* 4H-SiC [P63mc], Al on Si's site, 4H polytype, charge 0, spin 1/2, on the hexagonal site of Si, about C1 symmetry, nucleus: Si with 4 C at 1.86 to 1.90 Å, 4.83 Å from the atom with the most spin: PBEsol on HSE06 geometries (remark: the cell is far too small for this state; sensitive to the k-mesh) Voronoi atomic spin population ρ 0.005 electrons
* silicon, chromium-carbon pair (Cr_i–C_Si), charge 0, spin 2, about Cs symmetry, nucleus: Si with 4 Si at 2.31 to 2.39 Å and 1 Cr at 2.57 Å, 2.57 Å from the atom with the most spin: DD-PBE0 on HSE06 geometries Voronoi atomic spin population ρ 0.036 electrons
* zircon-type hafnium silicate, vacancy-nitrogen pair (V_O–N_O), charge +2, spin 1/2, about Cs symmetry, nucleus: Hf with 6 O at 2.00 to 2.21 Å and 1 N at 2.26 Å, 2.26 Å from the atom with the most spin: r2SCAN on HSE06 geometries Voronoi atomic spin population ρ -0.014 electrons
* hafnia [#29], carbon replacing oxygen, charge -1, spin 1/2, on the O site with 4 Hf at a mean 2.18 Å, about C1 symmetry, nucleus: Hf with 6 O at 2.04 to 2.28 Å and 1 C at 2.19 Å, 2.19 Å from the atom with the most spin: DD-PBE0 on HSE06 geometries (remark: the electron may be partly the host's own) Voronoi atomic spin population ρ 0.058 electrons
* Si2N2O [Cmc21], Al on Si's site next to a vacancy of N, charge +1, spin 1/2, about C1 symmetry, nucleus: Si with 1 O at 1.59 Å and 2 N at 1.69 Å, 3.12 Å from the atom with the most spin: HSE06 hybrid DFT (remark: this charge is never the stable one; not fully relaxed) Voronoi atomic spin population ρ 0.275 electrons, integrated s spin density inside the atomic PAW sphere 0.017 electrons, site-projected net spin of p character (PAW sphere) 0.051 electrons, d-orbital spin population in the atom's PAW sphere 0.016 electrons
* quartz (silica) [#154], boron at an interstitial site, charge +2, spin 1/2, about C1 symmetry, nucleus: Si with 4 O at 1.56 to 1.71 Å and 1 B at 2.33 Å, 2.33 Å from the atom with the most spin: HSE06 hybrid DFT (remark: this charge is never the stable one) Voronoi atomic spin population ρ 0.004 electrons, integrated s spin density inside the atomic PAW sphere 0.001 electrons, d-orbital spin population in the atom's PAW sphere 0.001 electrons
* beta-silicon nitride, phosphorus-phosphorus pair (P_Si–P_Si), charge +1, spin 1/2, about C1 symmetry, nucleus: P with 4 N at 1.58 to 1.67 Å, part of the defect, 3.11 Å from the atom with the most spin: HSE06 hybrid DFT (remark: this charge is never the stable one) Voronoi atomic spin population ρ 0.047 electrons, integrated s spin density inside the atomic PAW sphere 0.005 electrons, site-projected net spin of p character (PAW sphere) 0.017 electrons, d-orbital spin population in the atom's PAW sphere 0.020 electrons
* zinc-blende SiGe [F-43m], vacancy of Ge next to interstitial F, an ordered alloy, charge -2, spin 1/2, about Cs symmetry, nucleus: Si with 4 Ge at 2.40 to 2.42 Å, 6.27 Å from the atom with the most spin, mean of 2 alike: PBEsol on HSE06 geometries Voronoi atomic spin population ρ 0.014 electrons